{"compound": "(0001)-oriented beta-Si3N4 with surface concentrations of 6.0 NH2/nm2 and 6.0 NH/nm2", "system": "reaction N-SiH2(NH2)* + NH3 → N-SiH(NH2)2* + H2 (co-reactant's ligand exchange; following N-H* + SiH2(NEt2)2 → N-SiH2(NEt2)* + HNEt2 and then N-SiH2(NEt2)* + NH3 → N-SiH2(NH2)* + HNEt2; the grafted Si is bonded to one NH of the surface), in-plane supercell area of 1.50 nm²", "method": "HSE06-D3(BJ)//r2SCAN+rVV10", "remark": "r2SCAN+rVV10 missed its lab check on barriers", "E_act (adsorbed reactants → TS) [eV]": 1.49, "E(TS) − E(separated reactants) [eV]": 1.07, "backward activation energy from the adsorbed product complex [eV]": 1.58}
{"compound": "decomposition of chemisorbed or physisorbed SiHF2 to surface-bound SiF2 and H on Si/Ti-terminated Ti5Si3(0001)", "method": "rev-vdW-DF2", "remark": "not checked against measurements; the program warned about an electronic state", "reaction energy with each species adsorbed separately [eV]": -0.80}
{"compound": "non-crystalline In-Ga oxide of metal composition In:Ga = 1:5", "system": "Ga atom (bonded to 4 O; 2.83 Å from the defect) at interstitial H (charge -1; as a hydroxyl; nearest metals Ga at 2.6 Å, Ga at 2.7 Å, Ga at 2.8 Å, Ga at 2.9 Å and Ga at 3.0 Å)", "method": "HSE06 on r2SCAN geometries", "remark": "such values missed their lab check; a learned potential made the glass; metals trap two of the electrons, and in HSE06 such forms are almost never as stable as charge +1; includes a lasting rearrangement of the glass", "⁷¹Ga quadrupolar coupling constant C_Q [MHz]": 25.6}
{"compound": "RuF5 + CH3CH2OH → Ru(CH3CH2O)F4 + HF (gas-phase protonolysis)", "method": "ωB97X-D3(BJ)", "ΔS_rxn at 298 K and 1 bar [J/(mol K)]": -21.6, "zero-point energy correction to the reaction enthalpy [kJ mol⁻¹]": -6.5}